cubic calcium metasilicate perovskite in Pm-3m, #221, Lu_{Ca} center, site fraction 1/8 | r2SCAN meta-GGA | lattice constant a: 3.587 Å | ⟨d_NN⟩ (dopant site, 12-fold coordination): 2.497 Å | change in cell volume per atom: 1.321 %
URh2Si2 in Fmmm, #69 | DFT (PBEsol) | lattice constant a: 5.611 Å | b lattice parameter: 5.615 Å | lattice constant c: 9.983 Å